Bi at the coincidence-site interface joining Mo(001) to TiN(001), substituting for Mo 1.8 Å from the interface plane, one solute atom per 0.79 nm², matched at 8:9 surface cells, rotated by 45°, TiN strained by -0.7% and -0.7% / DFT-r2SCAN (remark: not checked against measurements; an idealized interface, with no sites tried inside the TiN) / solute binding energy relative to a substitutional site in bulk Mo, negative if bound: -2.11 eV
grain-boundary V in bcc Mo, S3 (112)[1-10] symmetric tilt boundary, substituting on the most compressed Mo site, one solute atom per 0.73 nm² / DFT-r2SCAN (remark: this method missed its lab check) / solute binding energy relative to a substitutional site in bulk Mo, negative if bound: 0.11 eV
interfacial Cu at coincident Mo(110)/3C-SiC(111) (Si-terminated), one solute atom per 0.84 nm², matched at 6:5 surface cells, rotated by 19.5°, SiC strained by 2.3% and 0.2% / DFT-r2SCAN (remark: not checked against measurements; an idealized interface, with no sites tried inside the SiC) / minimum segregation energy over all sites, relative to a substitutional site in bulk Mo (negative if bound): -0.48 eV
Nb at the coincidence interface of Mo(110) with two sheets of graphene, one solute atom per 1.12 nm², matched at 16:22 surface cells, rotated by 6.2°, graphene strained by -0.1% and -2.6% / r2SCAN+rVV10 (remark: not checked against measurements; an idealized interface, with no sites tried inside the graphene) / minimum segregation energy over all sites, relative to a substitutional site in bulk Mo (negative if bound): -0.59 eV
Ru segregated to the coincidence interface between Mo(110) and N-terminated wurtzite AlN(000-1), one solute atom per 0.84 nm², matched at 6:5 surface cells, rotated by 19.5°, AlN strained by 1.4% and -0.6% / DFT-PBEsol (remark: not checked against measurements; an idealized interface, with no sites tried inside the AlN) / minimum segregation energy over all sites, relative to a substitutional site in bulk Mo (negative if bound): -0.55 eV
Fe at the coincidence interface of Mo(110) with β-Si3N4(0001), substituting on the most open Mo site, one solute atom per 1.05 nm², matched at 15:2 surface cells, rotated by 19.5°, Si3N4 strained by 3.6% and 1.5% / DFT-r2SCAN (remark: not checked against measurements; an idealized interface, with no sites tried inside the Si3N4) / solute binding energy relative to a substitutional site in bulk Mo, negative if bound: -0.31 eV